Calculated properties

Crystal	Symmetry	Theory	min. optical phonon freq. at Γ (DFT-r2SCAN, neg. if imag.) [1/cm]	Highest Γ-point phonon frequency without LO-TO splitting (r2SCAN) [1/cm]	Lowest cell-doubling phonon frequency (r2SCAN, negative if imaginary) [1/cm]	Frequency of the most unstable phonon mode from r2SCAN (negative, or 0 if all modes are stable) [1/cm]	max. phonon freq. (r2SCAN) [1/cm]	r2SCAN phonon frequency averaged over all modes [1/cm]
cubic La₂Rh₆P	Fm3̄m	r2SCAN, harmonic	85	381	57	0	388	152
cubic RbB₆	Pm3̄m	r2SCAN, harmonic	208	1152	136	0	1152	541
orthorhombic GaSnO(BO₃)	Pnma	r2SCAN, harmonic	84	1347	49	0	1347	467
cubic Hf₄BN₃	Pm3̄m	r2SCAN, harmonic	148	621	80	0	697	334